Simulation summary

Within HSE06, Na3NiPd3O8 (C2/m) is found to have a max. abs. magnetic moment per Ni atom (within atomic spheres) of 1.70 Bohr magnetons, a max. abs. magnetic moment per Pd atom (within atomic spheres) of 0.58 Bohr magnetons and a max. abs. magnetic moment per O atom (within atomic spheres) of 0.14 Bohr magnetons.